First-principles data

| Formula | Space group | Theory | Remark | Calculated bandgap energy [eV] | measured |
|---|---|---|---|---|---|
| Al2GeSe | I-42d | HSE06+D3 | - | 1.74 | - |
| BaCdGeTe4 | Ama2 | HSE06 | - | 1.22 | - |
| ordered GaAs0.25P0.75 | P-43m | an optimally tuned hybrid with spin-orbit coupling | - | 1.96 | GaAs0.25P0.75 (alloy, F-43m): band gap 2.12 eV (300 K, indirect, single-crystal epitaxial film, optical measurement) |
| ordered Ge0.5Si0.5S2 | I-4 | HSE06 | - | 3.45 | - |
| Ag2GaBS4 | I-4 | r²SCANh | - | 2.81 | - |
| chalcostibite CuS2Sb | - | HSE06 | - | 1.60 | band gap 1.5 eV (approximate) |
| BiIn2Se | P-3m1 | r²SCAN+rVV10 | without spin-orbit coupling | 0.00 | - |
| Ba3N3Os | P63/m | r²SCAN | - | 0.39 | - |
| Zr3CP | Cmcm | r²SCAN | - | 0.00 | - |
| Cu2ZnSiSe3S | Cm | r²SCAN | - | 1.01 | - |
| Pt4Ag | I4/m | r²SCAN | - | 0.00 | - |
| ordered Ge0.125Si0.875 | P-43m | evGW0 | - | 1.17 | - |
| AuPSr | P63/mmc | HSE06 | - | 0.00 | - |
| Cu16Ge7Mg8RhTe32 | I-42m | HSE06 | - | 0.24 | - |
| Cs3N3Re | P21/c | HSE06 | - | 2.18 | - |
| Sr3Sc4O9 | R3 | an optimally tuned hybrid with spin-orbit coupling | - | 5.87 | - |
| CsDySe3Zn | Cmcm | HSE06 | 4f levels left out | 3.02 | - |
| YAlS3 | Ama2 | HSE06 | - | 3.28 | - |
| Ag2ZnSiS4 | Pc | DD-RSH-CAM with spin-orbit coupling | - | 3.53 | band gap 3.28 eV (monoclinic, direct) |
| Ba3InN | C2/m | HSE06 | - | 0.00 | - |
| Ag24CoSb7O32 | P1 | HSE06 | - | 0.47 | - |
| I6K2Zr | R-3 | HSE06+D3 | - | 2.62 | - |
| Ca2O12Rb2S3 | P213 | HSE06 | - | 7.33 | - |
| AgInTe3Zn | Cm | HSE06 | - | 1.01 | - |